First-principles data

Q: What does DFT-r2SCAN give for yttrium gold selenide (Y4AuSe3) in Cmmm, no. 65?
A: The elastic stiffness C11 is 118 GPa, the elastic stiffness C12 is 29.8 GPa, the elastic stiffness C13 is 74.9 GPa, the elastic stiffness C22 is 157 GPa, the elastic stiffness C23 is 25.2 GPa and the elastic stiffness C33 is 127 GPa.

Task: estimate the DFT-r2SCAN result for gadolinium(III) nitride (GdN) in Fm-3m, no. 225.
Answer: elastic stiffness C11 312 GPa, elastic stiffness C12 82.7 GPa and elastic stiffness C44 113 GPa